Calculated properties

Sc6Ga2CN7 in No. 8, dopants far apart / PBE (remark: doubtful) / pair association energy (negative favors association) 0.397 eV
In2GaAlO6 in Cm, neutral Al-on-In antisite (7-fold site), 30-atom cell / PBE+D4 / calculated largest eigenvalue gap in the neighborhood of the Fermi level 1.799 eV / calculated occupied-unoccupied gap 1.799 eV
YTaCl8 in No. 3 / PET-OMat-S+D3(BJ) (machine-learned potential) / G_Hill 4.97 GPa / isotropic Young's modulus in the Voigt–Reuss–Hill (VRH) scheme 12.94 GPa / νH 0.303
CoAuTl2Al2 in R-3m, (11-20) surface, 8.4 Å film / r2SCAN / electron work function 4.34 eV
ordered In0.8Ga0.2As0.8Sb0.2 in No. 160, (11-20) surface, 8.6 Å thin film / PBEsol / γ_surf 0.53 J m-2
TaZrTe2S2 in No. 10 / vdW-DF-cx / enthalpy of formation -1.03 eV/atom
TaMoS4, sheet / LDA (VWN) / density of states N(E) averaged over approximately EF ± 0.4 eV 0.433 states/eV per atom
beta-trisilicon tetranitride in No. 176, (0001) surface, 4.4 Å thin film / AM05 / calculated bandgap energy 1.21 eV; vs experimental value: bulk Si3N4 (amorphous): band gap = 5.0 eV (approximate value)
ScSi2NbTe8 in No. 8 / PET-OMAD-S (machine-learned potential) / enthalpy of formation -0.37 eV/atom
Hf3NbN4 in No. 221 / PBEsol / V/N 11.2 Å3/atom
AlBP2 in P-4m2 / HSE06@PBE / calculated bandgap energy 1.44 eV
CoAl2 in P2/m, (001) surface, 19.0 Å film / LDA / electron work function 4.61 eV
MgTa2O6 in Pmn21, (010) surface, 11.0 Å film / HSE06@PBE / CBM depth below vacuum 2.97 eV
BiSb3Se4Te2, sheet / HSE06 / CBM depth below vacuum 4.55 eV
LiSb in No. 123, Li-site Ga, 1 out of 16 / r2SCAN / lattice parameter along the a axis 3.180 Å / length of lattice vector c 4.299 Å / average distance from the impurity site to the 12 nearest atoms 3.155 Å / volumetric strain based on volume per atom 1.327 %
lanthanum yttriate (LaYO3) in No. 155, (10-10) surface, 3.5 Å thin film / PBEsol / VBM depth below vacuum 4.97 eV
InAl2P3 in Cmc21, (100) surface, 17.9 Å film / PBE / ⟨dNN⟩ 2.394 Å / vertical distance between the film's topmost and bottommost nuclei 16.51 Å / separation of the closest pair of atoms 2.310 Å
In3P2As in P3m1, (11-20) surface, 8.5 Å film / r2SCAN / calculated direct gap Eg,dir 1.457 eV
WP, (100) film, about 9 Å thick, with N for the outermost P / PBE / ⟨dNN⟩ 2.230 Å / vertical height h between the lowest and highest atoms 7.708 Å / separation between a replacement atom and the closest atom in the rest of the thin film 1.941 Å
Ba2AlSb in Amm2, (010) surface, 7.9 Å film / PBE+D3(BJ) / density of states N(E) averaged over approximately EF ± 0.2 eV 0.990 states/eV per atom
Ti2GaAl in Pmmm / PBE / bulk modulus B0 116 GPa
MgZn4CdO6 in No. 156 / PBE / V/N 13.0 Å3/atom
SrCdSnH2 in No. 156, (11-20) surface, 7.1 Å thin film / PBEsol / vertical distance between the film's topmost and bottommost nuclei 6.377 Å / separation of the closest pair of atoms 1.813 Å
ordered Sn0.5Ge0.5 in No. 25, (1 0 0) surface, 15.3 Å thick hydrogen-passivated film / PBE / slab thickness between the outermost non-H nuclei 13.27 Å / smallest separation between two non-hydrogen atoms 2.492 Å
ordered FeS0.5Te0.5, two-dimensional (2D) nanosheet / PBEsol (remark: doubtful) / calculated bandgap energy 0.00 eV
ScNbSi2 in No. 31, (1 0 0) surface, 3.7 Å thin film / PBEsol / CBM depth below vacuum 4.13 eV
Si2CGe in No. 31 / PBEsol / lattice parameter along the a axis 3.383 Å / cell parameter along the b axis 7.171 Å / length of lattice vector c 4.875 Å / density ρ 3.954 g/cc / ⟨dNN⟩ 2.020 Å / separation of the closest pair of atoms 1.911 Å
Mg2LaNi in No. 63, (0 0 1) surface, 16.5 Å thin film / LDA / calculated bandgap energy 0.00 eV
aluminum orthoniobate (AlNbO4) in No. 65 / PBEsol / V/N 10.3 Å3/atom
rock-salt hafnium(III) nitride, (1 1 0) surface, 6.4 Å thin film / SevenNet-0 (machine-learned potential) / γ_surf 2.04 J m-2
Al3PAs2 in No. 156, (11-20) surface, 9.9 Å thin film / PBE / CBM depth below vacuum 4.70 eV
SnGeCSiO8 in No. 44 / MACE-MPA-0 (machine-learned potential) / maximum zone-centre phonon frequency ω_max of the modelled cell 2472 cm^-1